compound  space group  functional  result
La12Co6Ni  Im-3  r2SCAN  average spin moment per Co atom including induced moments 0.60 μB
CoMg2Y2  C2/c  r2SCAN  average spin moment per Co atom including induced moments 1.19 μB
AlCoVTi  F-43m  r2SCAN  average spin moment per Ti atom including induced moments 0.50 μB; average spin moment per V atom including induced moments 2.94 μB
LiMnBr3  P21/m  r2SCAN+U+rVV10  average spin moment per Mn atom including induced moments 5 μB
CoMn3Ti4  Pmmm  r2SCAN  average spin moment per Co atom including induced moments 1.12 μB